First-principles data

formula, space group, system, method, volume [Å³ per atom]
TiPbSc₂O₆, "R3, #146", (0001)-plane biaxial strain: +2.4%, MACE-MPA-0 (machine-learned potential), 13.2
Pd₂La, "Fd3̄m, #227", -, HSE, 20.1
ZnMg₂O₃, "P4/nmm, #129", uniaxial [100] strain of -1.5%, GGA-PBEsol, 9.4
ordered In₀.₂₅Ga₀.₇₅N, "I4̄2m, #121", -, GFN1-xTB (tight binding), 13.8